Calculated properties

rev-vdW-DF2 predicts that monolayer WS2 supported on a monolayer of polar α-phase In2Se3 (√7×√7 on 2×2 cells, rotated by 19°, the polar layer strained to fit, the polar layer's dipole away from WS2, which lies on its sixfold side) (remark: not checked against measurements) has an E_VBM(WS2) − E_vac(below the polar layer) of -5.032 eV, an energy of the WS2 conduction band minimum minus that of the polar layer of 1.615 eV and a conduction band edge Ec of WS2 with respect to the vacuum level beneath the polar layer of -3.149 eV.